At the DFT-PBEsol level, a selenium dopant on an iron site (site 1 of 2) in 6H-BaFeO3 [P63/mmc, No. 194] (1 out of 6) shows a density of electronic states g(E) within roughly 0.4 eV on either side of the Fermi level of 0.326 states/eV per atom, a spin polarisation of the electronic states near the Fermi level of -85.86 %, a total spin magnetic moment of the cell of 14 Bohr magnetons and a largest local magnetic moment (spin contribution) of 3.381 Bohr magnetons. According to mBEEF, the (0001) facet of MgCu2Zn4 [R-3m, No. 166] (18.5 Å thick film) has a density of electronic states g(E) within roughly 0.2 eV on either side of the Fermi level of 0.265 states/eV per atom. According to EAM (force field), MgPt5Al2 [I4/mmm, No. 139] (remark: doubtful: it relaxed to a cell whose proportions differ from the given one's by over 8%) has an incompressibility of 212 GPa. At the mBEEF level, the (001) facet of Ti3MoPt [Cmcm, No. 63] (8.8 Å thick film) shows a work function Φ of 4.45 eV. According to DFT-r2SCAN, the (010) surface of Cu2HgSiS3Se [Cm] (3.9 Å film) has an EA of 4.73 eV. According to WC, the (11-20) surface of SrMgZn2Si2 [P-3m1] (4.2 Å film) has an EA of 3.82 eV. According to DFT-HSE06, the (101) surface of CsRu2As2 [I4/mmm] (3.9 Å film) has a work function Φ of 4.27 eV. According to DFT-HSE06, TaTi2O6 [P-31m] has a largest local magnetic moment (spin contribution) of 0.415 Bohr magnetons. At the HSE12s level, Sr3NbAl2O9 [P-3m1] shows an incompressibility of 186 GPa. According to PET-OMAD-S (machine-learned potential), a beryllium dopant on a germanium site in Hf2Ge [I4/mcm, No. 140] (1 out of 8) has a ΔE_sub of 1.76 eV. According to r²SCAN+D3(BJ), a neutral vacant oxygen site (site 2 of 4) in AgSO4 [P-1, No. 2] (vs. pure elements, 36 atoms/cell) (remark: doubtful: it includes the strain energy of another functional's geometry) has an energy of formation of 1.95 eV. According to PET-MAD-S 1.6 (machine-learned potential), Ba4Ga [I4/m, No. 87] has a wavenumber of the lowest-lying optical phonon at the Brillouin zone centre (negative if imaginary) of 42.17 1/cm.